Computed values

Crystal & System & Functional & Remark & Result \\
\hline
rupture of the Si–O linkage of Si(OSiH3)2(OH)-OSiH3 (a molecular model of SiO2) on attack by HF together with CH3COOH in water & 3 further explicit waters, etchant at 1 mol/L, its parts already together, associative path & ωB97M-V/C-PCM//B3LYP-D4 & this method missed its lab check & Gibbs energy barrier at 25 °C (largest rise from the reactants or any minimum reached first) 59.7 kJ/mol; log10 of the Eyring rate per bond in s⁻¹ (25 °C, 1 mol/L of preassociated etchant) 2.3 \\
aqueous-phase oxidation of InCl2(H2O)-PH2 (a model cluster for InP) with H2O2 at the In-P bond & 3 further explicit waters, etchant at 1 mol/L, multistep oxidation & ωB97M-V/C-PCM//B3LYP-D4 & this method missed its lab check; probably too high, as this functional overestimates saddles with a long O-O bond; the metal has fewer neighbors than in many solids, so may react far more easily than its film; the metal may hold too few waters; ωB97M-V's barriers on metals are below measured ones & Gibbs energy barrier at 25 °C (largest rise from the reactants or any minimum reached first) 93.4 kJ/mol; log10 of the Eyring rate per bond in s⁻¹ (25 °C, 1 mol/L of etchant) -3.6 \\
aqueous-phase peracetic acid oxidation of the Si-Ge bond in a Si(GeH3)2(OH)-GeH3 cluster representing SiGe & 3 further explicit waters, etchant at 1 mol/L, an alternative to the lowest path found, one-step oxidation & LC-ωPBE-D3(BJ)/SMD//B3LYP-D4 & this method missed its lab check; ωB97M-V's barriers for Ge and SiGe are far above those from measured etch rates & Gibbs energy barrier at 25 °C (largest rise from the reactants or any minimum reached first) 119.6 kJ/mol \\
H3O⁺-assisted hydrolysis of Si(OH)3–OSi(OH)3 (a cluster mimicking SiO2) at the Si–O bond in water & 3 further explicit waters, etchant at 1 mol/L, associative path & ωB97M-V/SMD//B3LYP-D4 & this method missed its lab check; probably too high, as the hydronium must stay beside the bond & Gibbs energy barrier at 25 °C (largest rise from the reactants or any minimum reached first) 86.7 kJ/mol; log10 of the Eyring rate per bond in s⁻¹ (25 °C, 1 mol/L of etchant) -2.4; log10 of the second-order Eyring rate constant per bond in L mol⁻¹ s⁻¹ (25 °C, dilute limit) -2.4 \\
oxidation of Si(OH)3-SiH3 (a cluster analogue of silicon) at its Si-Si linkage by H2O2 plus NH3 in aqueous media & 3 further explicit waters, etchant at 1 mol/L, its parts already together, multistep oxidation & ωB97M-V/C-PCM//B3LYP-D4 & this method missed its lab check & Gibbs energy barrier at 25 °C (largest rise from the reactants or any minimum reached first) 55.0 kJ/mol; log10 of the Eyring rate per bond in s⁻¹ (25 °C, 1 mol/L of preassociated etchant) 3.2 \\
aqueous cleavage of the Si-O bond of Si(OH)3-OCH3 (a cluster model of deposited SiO2) by HF & 3 further explicit waters, etchant at 1 mol/L, associative path & PBE0-D3(BJ)/SMD//B3LYP-D4 & this method missed its lab check & Gibbs energy barrier at 25 °C (largest rise from the reactants or any minimum reached first) 65.4 kJ/mol; log10 of the Eyring rate per bond in s⁻¹ (25 °C, 1 mol/L of etchant) 1.3 \\
aqueous hydrolysis of the Si-N bond of SiF3-NHSiH3 (Si3N4 cluster model) assisted by ethylenediamine (EDA) & 3 further explicit waters, etchant at 1 mol/L, an alternative to the lowest path found, associative path & PBE0-D3(BJ)/SMD//B3LYP-D4 & this method missed its lab check; rough, as a constrained structure stands in for a saddle; ωB97M-V's Si-N barriers are far below those from measured etch rates & Gibbs energy barrier at 25 °C (largest rise from the reactants or any minimum reached first) 51.3 kJ/mol \\
aqueous Si-O scission with OH⁻ as the etching species (Si(OH)2F-OSi(OH)3 cluster for SiO2) & no further explicit waters, etchant at 1 mol/L, associative path & LC-ωPBE-D3(BJ)/SMD//B3LYP-D4 & this method missed its lab check; with so few waters the separated reactants lie too high, so the etchant seems too reactive & Gibbs energy barrier at 25 °C (largest rise from the reactants or any minimum reached first) 41.9 kJ/mol; log10 of the Eyring rate per bond in s⁻¹ (25 °C, 1 mol/L of etchant) 5.5 \\
Ti–N bond scission by HF(aq) in the Ti(OH)3-NHTi(OH)3 cluster model of an oxidized Ti nitride surface & 3 further explicit waters, etchant at 1 mol/L, a path on which the metal first binds the new group & r2SCAN-D4/SMD//B3LYP-D4 & this method missed its lab check; the metal has fewer neighbors than in many solids, so may react far more easily than its film; the metal may hold too few waters; ωB97M-V's barriers on metals are below measured ones; forms with a further bridge, which can be much lower, were left out & Gibbs energy barrier at 25 °C (largest rise from the reactants or any minimum reached first) 15.6 kJ/mol; log10 of the Eyring rate per bond in s⁻¹ (25 °C, 1 mol/L of etchant) 10.1 \\
the aqueous cleavage of the Si-O bond of SiF3-OSiH3 (a cluster model of SiO2) by H2PO4⁻ & 3 further explicit waters, etchant at 1 mol/L, associative path & ωB97M-V/C-PCM//B3LYP-D4 & this method missed its lab check & Gibbs energy barrier at 25 °C (largest rise from the reactants or any minimum reached first) 28.5 kJ/mol; log10 of the Eyring rate per bond in s⁻¹ (25 °C, 1 mol/L of etchant) 7.8 \\
the aqueous cleavage of the Si-O bond of Si(OH)2F-OSiH3 (a cluster model of SiO2) by F⁻ & 3 further explicit waters, etchant at 1 mol/L, associative path & r2SCAN-D4/SMD//B3LYP-D4 & this method missed its lab check & Gibbs energy barrier at 25 °C (largest rise from the reactants or any minimum reached first) 48.8 kJ/mol; log10 of the Eyring rate per bond in s⁻¹ (25 °C, 1 mol/L of etchant) 4.2 \\
aqueous cleavage of the Si-N bond of SiF2-NH in the ring SiF2NH(SiH2NH)2 (a cluster model of silicon nitride) by water & 3 further explicit waters, in pure water, an alternative to the lowest path found, associative path & ωB97M-V/SMD//B3LYP-D4 & this method missed its lab check; ωB97M-V's Si-N barriers are far below those from measured etch rates & Gibbs energy barrier at 25 °C (largest rise from the reactants or any minimum reached first) 57.0 kJ/mol \\
the aqueous cleavage of the Si-O bond of SiF3-OSi(OH)2F (a cluster model of SiO2) by water & 3 further explicit waters, in pure water, associative path & PBE0-D3(BJ)/SMD//B3LYP-D4 & this method missed its lab check & Gibbs energy barrier at 25 °C (largest rise from the reactants or any minimum reached first) 25.3 kJ/mol; log10 of the Eyring rate per bond in s⁻¹ (25 °C, in pure water) 8.4 \\
aqueous Ge-O scission with OH⁻ as the etching species (Ge(OH)F2-OGe(OH)3 cluster for GeO2) & 3 further explicit waters, etchant at 1 mol/L, associative path & PBE0-D3(BJ)/SMD//B3LYP-D4 & this method missed its lab check & Gibbs energy barrier at 25 °C (largest rise from the reactants or any minimum reached first) 57.9 kJ/mol; log10 of the Eyring rate per bond in s⁻¹ (25 °C, 1 mol/L of etchant) 2.7 \\
Si-O bond cleavage in SiH3-OH by HF in aqueous solution & 3 further explicit waters, etchant at 1 mol/L, associative path & ωB97M-V/SMD//B3LYP-D4 & this method missed its lab check & Gibbs energy barrier at 25 °C (largest rise from the reactants or any minimum reached first) 54.6 kJ/mol; log10 of the Eyring rate per bond in s⁻¹ (25 °C, 1 mol/L of etchant) 3.2; log10 of the second-order Eyring rate constant per bond in L mol⁻¹ s⁻¹ (25 °C, dilute limit) 3.2 \\
the aqueous cleavage of the Si-C bond of Si(CH2SiH3)2(OH)-CH2SiH3 (a cluster model of SiC or SiCO) by HF & 3 further explicit waters, etchant at 1 mol/L, an alternative to the lowest path found, associative path & PBE0-D3(BJ)/SMD//B3LYP-D4 & this method missed its lab check & Gibbs energy barrier at 25 °C (largest rise from the reactants or any minimum reached first) 161.5 kJ/mol \\
aqueous cleavage of the P-O bond of PO(OH)2-OSi(OH)3 (a cluster model of phosphosilicate glass) by water (helped by H3PO4) & 3 further explicit waters, etchant at 1 mol/L, associative path & ωB97M-V/SMD//B3LYP-D4 & this method missed its lab check & Gibbs energy barrier at 25 °C (largest rise from the reactants or any minimum reached first) 97.5 kJ/mol; log10 of the Eyring rate per bond in s⁻¹ (25 °C, 1 mol/L of etchant) -4.3; log10 of the second-order Eyring rate constant per bond in L mol⁻¹ s⁻¹ (25 °C, dilute limit) -4.3 \\
aqueous Ge(OH)3-OSiH3 + H2SO4 reaction (Ge–O cleavage, SiGe oxide cluster model) & 3 further explicit waters, etchant at 1 mol/L, its parts already together, associative path & LC-ωPBE-D3(BJ)/SMD//B3LYP-D4 & this method missed its lab check & Gibbs energy barrier at 25 °C (largest rise from the reactants or any minimum reached first) 45.3 kJ/mol; log10 of the Eyring rate per bond in s⁻¹ (25 °C, 1 mol/L of preassociated etchant) 4.9 \\
the aqueous cleavage of the Si-O bond of Si(OH)2-O in the ring Si(OH)2O(SiH2O)2 (a cluster model of strained SiO2) by OH⁻ & 3 further explicit waters, etchant at 1 mol/L, an alternative to the lowest path found, associative path & PBE0-D3(BJ)/SMD//B3LYP-D4 & this method missed its lab check & Gibbs energy barrier at 25 °C (largest rise from the reactants or any minimum reached first) 71.4 kJ/mol \\
Ge–O bond-breaking reaction Ge(OH)3-OSiH3 + F⁻ in water (SiGe oxide cluster model) & 3 further explicit waters, etchant at 1 mol/L, associative path & r2SCAN-D4/SMD//B3LYP-D4 & this method missed its lab check & Gibbs energy barrier at 25 °C (largest rise from the reactants or any minimum reached first) 42.9 kJ/mol; log10 of the Eyring rate per bond in s⁻¹ (25 °C, 1 mol/L of etchant) 5.3 \\
the aqueous cleavage of the Si-Si bond of SiH3-SiH3 (a cluster model of silicon) by water (helped by HF) & 3 further explicit waters, etchant at 1 mol/L, direct path with no adduct & r2SCAN-D4/SMD//B3LYP-D4 & this method missed its lab check & Gibbs energy barrier at 25 °C (largest rise from the reactants or any minimum reached first) 133.5 kJ/mol; log10 of the Eyring rate per bond in s⁻¹ (25 °C, 1 mol/L of etchant) -10.6 \\
the aqueous cleavage of the Ge-H bond of GeH(GeH3)2-H (a cluster model of germanium) by HF2⁻ & 1 further explicit water, etchant at 1 mol/L, direct path with no adduct & PBE0-D3(BJ)/SMD//B3LYP-D4 & this method missed its lab check; with so few waters the separated reactants lie too high, so the etchant seems too reactive; ωB97M-V's barriers for Ge and SiGe are far above those from measured etch rates & Gibbs energy barrier at 25 °C (largest rise from the reactants or any minimum reached first) 133.9 kJ/mol; log10 of the Eyring rate per bond in s⁻¹ (25 °C, 1 mol/L of etchant) -10.7 \\
Si-O bond cleavage in Si(OH)3-OH by HF in aqueous solution & 1 further explicit water, etchant at 1 mol/L, an alternative to the lowest path found, associative path & DLPNO-CCSD(T)/CBS//B3LYP-D4 plus ωB97M-V/SMD solvation & this method missed its lab check & Gibbs energy barrier at 25 °C (largest rise from the reactants or any minimum reached first) 87.5 kJ/mol \\
the aqueous cleavage of the Ge-Ge bond of GeH(OH)2-GeH3 (a cluster model of germanium) by HF & 3 further explicit waters, etchant at 1 mol/L, associative path & PBE0-D3(BJ)/SMD//B3LYP-D4 & this method missed its lab check; ωB97M-V's barriers for Ge and SiGe are far above those from measured etch rates & Gibbs energy barrier at 25 °C (largest rise from the reactants or any minimum reached first) 139.6 kJ/mol; log10 of the Eyring rate per bond in s⁻¹ (25 °C, 1 mol/L of etchant) -11.7 \\
the aqueous cleavage of the Si-O bond of Si(OH)F2-OSiH3 (a cluster model of SiO2) by F⁻ & 3 further explicit waters, etchant at 1 mol/L, an alternative to the lowest path found, associative path & r2SCAN-D4/SMD//B3LYP-D4 & this method missed its lab check; rough, as a constrained structure stands in for a saddle & Gibbs energy barrier at 25 °C (largest rise from the reactants or any minimum reached first) 58.6 kJ/mol \\
aqueous cleavage of the Si-N bond of Si(NH2)2(OH)-NHSiH3 (a cluster model of silicon nitride) by water (helped by NH4⁺) & 3 further explicit waters, etchant at 1 mol/L, associative path & PBE0-D3(BJ)/SMD//B3LYP-D4 & this method missed its lab check; ωB97M-V's Si-N barriers are far below those from measured etch rates & Gibbs energy barrier at 25 °C (largest rise from the reactants or any minimum reached first) 43.6 kJ/mol; log10 of the Eyring rate per bond in s⁻¹ (25 °C, 1 mol/L of etchant) 5.2 \\
the aqueous cleavage of the Ta-O bond of TaO(OH)2-OTaO(OH)2 (a cluster model of Ta2O5) by H2PO4⁻ & 3 further explicit waters, etchant at 1 mol/L, a path on which the metal first binds the new group & PBE0-D3(BJ)/SMD//B3LYP-D4 & this method missed its lab check; rough, as its top isn't a saddle; the metal has fewer neighbors than in many solids, so may react far more easily than its film; the metal may hold too few waters; ωB97M-V's barriers on metals are below measured ones; forms with a further bridge, which can be much lower, were left out & Gibbs energy barrier at 25 °C (largest rise from the reactants or any minimum reached first) 47.5 kJ/mol; log10 of the Eyring rate per bond in s⁻¹ (25 °C, 1 mol/L of etchant) 4.5 \\
aqueous cleavage of the Si-O bond of Si(OSi(OH)3)2F-OSi(OH)3 (a cluster model of SiO2) by acid hydrolysis with H3O⁺ & 3 further explicit waters, etchant at 1 mol/L, an alternative to the lowest path found, associative path & r2SCAN-D4/SMD//B3LYP-D4 & this method missed its lab check; probably too high, as the hydronium must stay beside the bond & Gibbs energy barrier at 25 °C (largest rise from the reactants or any minimum reached first) 85.6 kJ/mol \\
oxidation of the Si–Ge bond in Si(GeH3)(OH)2-GeH3 (a cluster model of SiGe) by aqueous H2O2 in the presence of H3O⁺ & 3 further explicit waters, etchant at 1 mol/L, its parts already together, multistep oxidation & r2SCAN-D4/SMD//B3LYP-D4 & this method missed its lab check; ωB97M-V's barriers for Ge and SiGe are far above those from measured etch rates & Gibbs energy barrier at 25 °C (largest rise from the reactants or any minimum reached first) 48.4 kJ/mol; log10 of the Eyring rate per bond in s⁻¹ (25 °C, 1 mol/L of preassociated etchant) 4.3 \\
Ge-O bond cleavage in Ge(OH)3-OH by HF2⁻ in aqueous solution & 3 further explicit waters, etchant at 1 mol/L, associative path & ωB97M-V/C-PCM//B3LYP-D4 & this method missed its lab check & Gibbs energy barrier at 25 °C (largest rise from the reactants or any minimum reached first) 18.9 kJ/mol; log10 of the Eyring rate per bond in s⁻¹ (25 °C, 1 mol/L of etchant) 9.5 \\
aqueous cleavage of the Si-O bond of Si(OSi(OH)3)(OH)2-OSi(OH)3 (a cluster model of SiO2) by HF2⁻ & 3 further explicit waters, etchant at 1 mol/L, associative path & ωB97M-V/C-PCM//B3LYP-D4 & this method missed its lab check & Gibbs energy barrier at 25 °C (largest rise from the reactants or any minimum reached first) 44.4 kJ/mol; log10 of the Eyring rate per bond in s⁻¹ (25 °C, 1 mol/L of etchant) 5.0 \\
NH3-aided aqueous reaction of water with the SiO2 model cluster Si(OH)F2-OSiH3 that breaks the Si–O bond & 3 further explicit waters, etchant at 1 mol/L, an alternative to the lowest path found, associative path & r2SCAN-D4/SMD//B3LYP-D4 & this method missed its lab check & Gibbs energy barrier at 25 °C (largest rise from the reactants or any minimum reached first) 59.7 kJ/mol \\